L10 FePd: calculated and measured properties

Lattice constant c: calculated: LDA 3.683 Å; PBEsol 3.711 Å; PBE 3.77 Å | experiment: 3.73 Å (L1_0, small primitive tetragonal cell)
Lattice constant a: calculated: PBE 2.709 Å; PBEsol 2.664 Å; LDA 2.631 Å | experiment: 2.73 Å (L1_0, small primitive tetragonal cell)